| formula | system | method | remark | result |
|---|---|---|---|---|
| Si-terminated IrSi(011) slab with P substituted at one Si site 4.5 Å below the surface | axes b < a < c | BEEF-vdW on rescaled rev-vdW-DF2 geometries | the same calculation in rev-vdW-DF2 missed its lab check on pure metals | formation energy of substitutional P at the Si site relative to PH<sub>3</sub>(g) − 3/2 H<sub>2</sub>(g) and Si(s) 0.20 eV |
| B in place of one Si atom 0.6 Å below the Co/Si-terminated CoSi(100) surface | - | r2SCAN+rVV10 on rescaled rev-vdW-DF2 geometries | the same calculation in rev-vdW-DF2 missed its lab check on pure metals; the slab may have a lower magnetic state; the clean slab may be magnetic | formation energy of substitutional B at the Si site relative to BH<sub>3</sub>(g) − 3/2 H<sub>2</sub>(g) and Si(s) 0.72 eV |
| (111) face of rhodium with one copper atom incorporated substitutionally in its first atomic layer | - | r2SCAN+rVV10 on rescaled rev-vdW-DF2 geometries | the same calculation in rev-vdW-DF2 missed its lab check on pure metals; the slab may have a lower magnetic state | formation energy of substitutional Cu on the Rh site (referenced to the elemental solids) -0.02 eV; impurity segregation energy, E(this site) − E(same site type 4.3 Å deep) -0.53 eV |
| Cu on W's site in amorphous W36Si14N50 | mean over sites | r²SCAN | not checked against measurements; a learned potential made the glass; the glass settled further at some sites | substitutional formation energy referenced to bulk Cu and bulk W 0.22 eV |
| Cu in place of one Mo atom in the top plane of the Mo(100) surface | - | rev-vdW-DF2 | this method missed its lab check on pure metals; run without spin, though it may be magnetic | formation energy of substitutional Cu on the Mo site (referenced to the elemental solids) -0.63 eV; impurity segregation energy, E(this site) − E(same site type 4.6 Å deep) -1.92 eV |
| one phosphorus atom incorporated on the silicon sublattice of Ti<sub>5</sub>Si<sub>3</sub> at 5.1 Å below the Si/Ti-terminated (0001) face | - | RPBE on rescaled rev-vdW-DF2 geometries | the same calculation in rev-vdW-DF2 missed its lab check on pure metals | formation energy of substitutional P at the Si site relative to PH<sub>3</sub>(g) − 3/2 H<sub>2</sub>(g) and Si(s) -0.76 eV |
| Ag in place of one Si atom 2.5 Å below the Si-terminated tetragonal MoSi2(112) surface | - | BEEF-vdW on rescaled rev-vdW-DF2 geometries | the same calculation in rev-vdW-DF2 missed its lab check on pure metals | formation energy of substitutional Ag on the Si site (referenced to the elemental solids) 3.07 eV; impurity segregation energy, E(this site) − E(same site type 4.4 Å deep) -0.14 eV |
| Ti in place of one Ta atom 0.8 Å below the Si-terminated TaSi2(10-12) surface | - | BEEF-vdW on rescaled rev-vdW-DF2 geometries | the same calculation in rev-vdW-DF2 missed its lab check on pure metals | formation energy of substitutional Ti on the Ta site (referenced to the elemental solids) -0.33 eV; impurity segregation energy, E(this site) − E(same site type 4.2 Å deep) -0.16 eV |